DFT results

With DFT (PBEsol), we obtain for interstitial O at the 52.2° Σ75 asymmetric GB in bcc Mo with (3 -4 0)/(2 -11 10) planes (site ranked 73 of 142 from the most stable by a learned potential, 0.67 solute atoms per nm²) (remark: not checked against measurements) a segregation energy from its most stable site in bulk Mo (negative if bound) of -1.44 eV.